Calculated properties

Compound; Space group; System; Functional; Remark; Result; experimental value
tetragonal SrGe2P2; P42mc, #105; V_Ge, crystallographic site 4e, x/a = 0.33, y/b = 0.5, z/c = 0.37; r2SCAN with HSE06 band edges; further charges may be stable; "zero-phonon line for hole capture in charge state -4 0.90 eV; dFC (hole capture, initial charge state -4) 0.23 eV; avg. phonon energy (h⁺ capture at q = -4) 23 meV; lower-bound estimate of the Huang–Rhys parameter S for hole trapping in charge state -4 10.2; classical energy barrier for hole capture by multiphonon emission at charge -4 0.48 eV; vertical emission energy for radiative hole capture by the -4 state 0.67 eV"; -
hexagonal BABF (BaAl(BO3)F2); P-62c, #190; Mg_Al; r2SCAN with HSE06 band edges; -; "transition level ε(0/1-) measured from the VBM 2.21 eV; transition level ε(0/1-) measured down from the CBM 6.09 eV"; -
monoclinic ordered Ga0.125Al0.875N(001) surface; Cm, #8; outermost layer GaAlN2, subsurface Al2N2, from the bulk band edges; r²SCAN; -; E_vac − E_VBM 6.24 eV; -
monoclinic NiPt3Si4; P21/m, #11; neutral V_Ni, nickel chemical potential at its upper limit; r²SCAN; -; formation energy 1.48 eV; -
monoclinic Zn2GeSiN4; P21, #4; Al_Zn, Wyckoff position 2a (0.41, 0.5, 0.88); HSE06; -; "transition level ε(1+/0) measured from the VBM 4.12 eV; transition level ε(1+/0) measured down from the CBM 0.04 eV"; -
orthorhombic AlTi2O5(100) surface; Cmcm, #63; outermost layer AlTi2O5, subsurface AlTi2O5; r²SCAN; -; "Ti surface-atom displacement along the outward normal, referenced to the slab center -0.06 Å; Al surface-atom displacement along the outward normal, referenced to the slab center -0.21 Å"; -
orthorhombic Sr2ScGaS5; Cmc21, #36; Zr_Sc; DD-RSH-CAM; further charges may be stable; "transition level ε(1+/0) measured from the VBM 2.78 eV; transition level ε(1+/0) measured down from the CBM 0.78 eV"; -
AgInxAl1−xO2 (x = 0.733); R-3m, #166; substitutionally disordered alloy; r²SCAN; -; V/N 13.7 Å^3/atom; -
chalcopyrite magnesium silicon phosphide; -; Si_Mg, optimal growth conditions for forming the defect; r2SCAN with HSE06 band edges; further charges may be stable; "formation energy (charge +2, Fermi level at VBM) -1.17 eV; formation energy (charge +1, Fermi level at VBM) 0.10 eV; formation energy (charge 0, Fermi level at VBM) 1.75 eV"; -
wurtzite aluminum nitride; P63mc, #186; Zn_Al; r²SCAN; -; "transition level ε(1+/0) measured from the VBM -0.14 eV; transition level ε(0/1-) measured from the VBM 0.55 eV"; AlN (wurtzite, P63mc): defect level above the valence band = 740 meV, or 0.74 eV (film, for Zn, acceptor, photoluminescence)
ZnCN2; I-42d; Cr on Zn's site; r2SCAN with HSE06 band edges; -; "no. of unpaired electrons for defect charge +2 2; no. of unpaired electrons for defect charge +1 3; no. of unpaired electrons for defect charge 0 4; no. of unpaired electrons for defect charge -1 5; no. of unpaired electrons for defect charge -2 4"; -
tetragonal Ba2ZnN2; I4/mmm, #139; V_Ba, optimal growth conditions for forming the defect; r2SCAN with HSE06 band edges; further charges may be stable; midgap formation energy 3.54 eV; -
UPtAl; P-62m; (0001) surface, ending in Pt2Al3 over U3Pt and, on the other side, ending in U3Pt over Pt2Al3; r²SCAN; -; "average surface energy 1.73 J/m²; mean tensile surface stress τ (in-plane average) 2.0 N/m"; -
hexagonal Ca5P3F(0001) surface; P63/mcm, #193; outermost layer half a layer of Ca2F, subsurface Ca3P3, from the bulk band edges; r²SCAN; -; E_vac − E_CBM 1.07 eV; -
tetragonal Sr2Pd3CuSn4(001) surface; P-4m2, #115; outermost layer Pd, subsurface 2 Sn; r²SCAN; -; workfunction 4.44 eV; -
triclinic ScPSe3S; P-1, #2; Cr_Sc; HSE06; -; "transition level ε(1+/0) measured from the VBM 0.09 eV; transition level ε(1+/0) measured down from the CBM 1.91 eV"; -
monoclinic V2P5O16(011) surface; P2/c, #13; outermost layer O, subsurface O (out of PO), O, P (out of PO) and PO; r²SCAN; -; O surface-atom displacement along the outward normal, referenced to the slab center 0.06 Å; -
monoclinic hafnium oxide; P21/c, #14; S_O; r²SCAN; S_O(+8) may not be converged; metastable transition level ε(8+/7+) measured from the VBM 0.43 eV; -
K6Na3AlSb4; P63/mmc; (10-10) surface, ending in 4 K over 2 Na, from the bulk band edges; r2SCAN+rVV10; -; E_vac − E_CBM 1.13 eV; -
orthorhombic Rb2AgNbS4; Fddd, #70; Nb_Ag; HSE06; -; "transition level ε(1+/0) measured from the VBM 1.26 eV; transition level ε(1+/0) measured down from the CBM 1.87 eV; transition level ε(0/1-) measured from the VBM 3.07 eV; transition level ε(0/1-) measured down from the CBM 0.06 eV"; -
huntite-type lanthanum iron borate(01-12) surface; -; outermost layer half a layer of O, subsurface FeB, half a layer of O and O, from the bulk band edges; HSE06; -; E_vac − E_VBM 7.33 eV; -
monoclinic perovskite bismuth scandate(110) surface; -; outermost layer half a layer of Sc, subsurface O; r²SCAN; -; "filled surface-state level above Ev 0.16 eV; direction-averaged surface stress (tensile positive) -0.3 N/m"; -
tetragonal CrCoPt2(001) surface; P4/mmm, #123; outermost layer 2 Pt, subsurface CrCo; r²SCAN; -; workfunction 5.07 eV; -
MnB4O7; Cmcm; (100) surface, ending in O over B; r2SCAN+U; -; calculated Eg(surface) 4.74 eV; -